Calculated properties

At the r²SCAN level, an O atom (bonded to 2 In, 1 Ga and 1 Zn; 3.47 Å from the defect) at interstitial H (charge -1; as a hydroxyl; nearest metals Zn at 2.2 Å, Zn at 2.3 Å, Ga at 2.4 Å, In at 2.7 Å and In at 3.0 Å) in non-crystalline InGaZnO₄ (remark: not checked against measurements; a learned potential made the glass; it may ionize in a larger cell; metals trap two of the electrons, and in HSE06 such forms are almost never as stable as charge +1; includes a lasting rearrangement of the glass; without the cell's charged background, about 0.2 eV higher per unit of positive charge; with the core hole its sign may differ) shows an initial-state O 1s binding-energy shift (relative to its element's mean in the defect-free film) of 0.08 eV and an initial-state O 1s binding-energy shift (relative to the same atom without the defect) of -0.13 eV.